Computed values

formula, space group, method, calculated E_gap [eV]
SnCdAg2Te2Se2, C2, HSE06, 0.79